Computed values

r²SCAN predicts that intermetallic CaMgPd6 [P4/mmm, tetragonal] has an enthalpy of formation of -0.5 eV per atom.